DFT results

compound; case; method; remark; result
bare (0001) β-Si₃N₄; "C atom (bonded to H, 2 C and Co; one of 5 alike) of intact adsorbed CoCp(CO)2, adsorption density 0.67 nm⁻²"; HSE06 ΔSCF on r2SCAN+rVV10 geometries; "not checked against measurements; the surface is metastable, as it has a lower form"; core-level C 1s binding-energy shift (relative to C bonded to H, 2 C and Co in gaseous CoCp(CO)2) -0.45 eV
bare monoclinic HfO2(-111); "C atom (in C9H21O3Ti; bonded to 3 H and C; one of 6 alike) of the adsorbed product of the step Ti(OiPr)4 → Ti(OiPr)3* + OiPr*, coverage 0.76 per nm²"; r2SCAN ΔSCF on r2SCAN+rVV10 geometries; "not checked against measurements; the product may have lower forms"; "core-level C 1s binding-energy shift (relative to C bonded to 3 H and C in gaseous Ti(OiPr)4) 0.01 eV; initial-state part of the C 1s shift (relative to C bonded to 3 H and C in gaseous Ti(OiPr)4) 0.97 eV; final-state (screening) part of the C 1s shift (relative to C bonded to 3 H and C in gaseous Ti(OiPr)4) -0.96 eV"
Si(100)-(2×1), with one F on each dimer atom; "C atom (in C2H6N; bonded to 3 H and N; one of 2 alike) of reacted Ta(NMe2)5 (split into C8H24FN4Ta (with F from the slab, with no bond to the surface) and C2H6N (on Si)), coverage 0.85 per nm²"; HSE06 ΔSCF on r2SCAN+rVV10 geometries; "not checked against measurements; other products may be lower"; core-level C 1s binding-energy shift relative to C bonded to 3 H and N in gaseous Ta(NMe2)5 0.52 eV
α-cristobalite SiO₂(101) surface with 4.9 single silanol groups per nm²; "C atom (in C6H19BHfN3O2; bonded to 3 H and N; one of 6 alike) of the adsorbed product of the step B-O-H* + Hf(NMe2)4 → B-O-Hf(NMe2)3* + HNMe2 (earlier: BCl3 binds at O-H and loses Cl as HCl, then H2O replaces the grafted group's Cl with OH, releasing HCl (twice)), adsorption density 0.61 nm⁻²"; PBEsol ΔSCF on r2SCAN+rVV10 geometries; "not checked against measurements; the product may have lower forms"; C 1s binding-energy shift relative to gas-phase Hf(NMe2)4 (C bonded to 3 H and N), averaged over 8 atoms of this kind -0.15 eV